At the r2SCAN meta-GGA level, triclinic Cu2ZrO3 (P1) shows a density of 5.53 g/cc, a signed distance to the hull of all other phases (positive above) of 60 meV/atom and an atomisation energy per atom of 5.73 eV atom⁻¹.

According to r2SCAN meta-GGA, tetragonal ZnScNb2N5 (P4/mmm) has a density of 5.22 g/cc, a signed distance to the hull of all other phases (positive above) of 354 meV/atom, an atomisation energy per atom of 5.55 eV atom⁻¹ and an electronic density of states at the Fermi level N(E_F) of 0.21 per eV per atom.

At the r2SCAN meta-GGA level, Sn3BN5 (P21/m) shows a density of 6.94 g/cc and an atomisation energy per atom of 4.47 eV atom⁻¹.

According to r²SCAN+rVV10, trigonal WBi (P-3m1) has a density of 12.84 g/cc, a signed distance to the hull of all other phases (positive above) of 63 meV/atom, an atomisation energy per atom of 5.41 eV atom⁻¹ and an electronic density of states at the Fermi level N(E_F) of 0.29 per eV per atom.

According to r²SCAN+rVV10, AlSiNSeF2 (Pm) has a density of 3.40 g/cc, a signed distance to the hull of all other phases (positive above) of 112 meV/atom and an atomisation energy per atom of 5.19 eV atom⁻¹.

At the r²SCAN+U level, monoclinic SrZnNiO3 (P2_1/m) shows a density of 5.62 g/cc and a signed distance to the hull of all other phases (positive above) of 118 meV/atom.

At the r2SCAN meta-GGA level, CuGaSi2 (Cmmm) shows a density of 4.66 g/cc, a signed distance to the hull of all other phases (positive above) of 55 meV/atom, an atomisation energy per atom of 4.02 eV atom⁻¹ and an electronic density of states at the Fermi level N(E_F) of 0.14 per eV per atom.

According to r²SCAN+rVV10, orthorhombic Ge2TeS6 (C222_1) has a density of 3.08 g/cc, a signed distance to the hull of all other phases (positive above) of 76 meV/atom and an atomisation energy per atom of 3.42 eV atom⁻¹.

According to r2SCAN meta-GGA, rhombohedral Mn3CoSi4 (R3) has a density of 6.07 g/cc, an atomisation energy per atom of 4.47 eV atom⁻¹ and an electronic density of states at the Fermi level N(E_F) of 0.366 per eV per atom.

At the r2SCAN meta-GGA level, tetragonal SmScRu2Si2 (P4/nmm) shows a density of 6.69 g/cc and an electronic density of states at the Fermi level N(E_F) of 0.677 per eV per atom.

At the r²SCAN+U+rVV10 level, delafossite copper indium oxide shows a density of 6.44 g/cc and a signed distance to the hull of all other phases (positive above) of 15 meV/atom.

At the r²SCAN+rVV10 level, monoclinic RuIrO5 (P2_1/c) shows a density of 8.28 g/cc, a signed distance to the hull of all other phases (positive above) of 71 meV/atom, an atomisation energy per atom of 4.98 eV atom⁻¹ and an electronic density of states at the Fermi level N(E_F) of 0.45 per eV per atom.

According to r2SCAN meta-GGA, Sc2TiAl (P3m1) has a density of 3.38 g/cc, a signed distance to the hull of all other phases (positive above) of 37 meV/atom, an atomisation energy per atom of 4.34 eV atom⁻¹ and an electronic density of states at the Fermi level N(E_F) of 0.85 per eV per atom.

At the r2SCAN meta-GGA level, anti-CdI2-type dititanium oxide shows a density of 5.11 g/cc, a signed distance to the hull of all other phases (positive above) of 6 meV/atom, an atomisation energy per atom of 6.05 eV atom⁻¹ and an electronic density of states at the Fermi level N(E_F) of 0.31 per eV per atom. Experiment gives it a density of 5 g/cm³ (hexagonal, X-ray density).

At the r2SCAN meta-GGA level, orthorhombic BaMg3O4 (Pmmn) shows a density of 4.50 g/cc, a signed distance to the hull of all other phases (positive above) of 57 meV/atom and an atomisation energy per atom of 5.18 eV atom⁻¹.

At the r²SCAN+rVV10 level, tetragonal ScSb2 (P4/nmm) shows a density of 6.49 g/cc, an atomisation energy per atom of 3.87 eV atom⁻¹ and an electronic density of states at the Fermi level N(E_F) of 0.49 per eV per atom.